Formula & Case & Theory & Valence band maximum of the slab's upper half relative to vacuum [eV] & LUMO energy of the top half of the slab with respect to the vacuum level [eV] \\
\hline
GaN(10-10):OH,H (one OH per top Ga, one H per top N) with 2.0 OH nm⁻² → F & 0.99 nm² slab cell & r2SCAN+rVV10 & -6.99 & -4.07 \\